Simulation summary

When the band of the Si-O stretch of OH bonded to Si (mixed with the motion of the slab's own bonds; 2 modes per cell) at the reacting site before the step O-HfCl3* + NH3 → O-HfCl2(NH2)* + HCl (earlier: HfCl4 binds at O-H and loses Cl as HCl) on SiO₂(101) (α-cristobalite, 4.9 single silanols/nm²) (A_cell = 1.6 nm²) is calculated with r²SCAN+rVV10 (remark: not checked against measurements), the infrared band strength per cell for out-of-plane polarisation is 15 km/mol.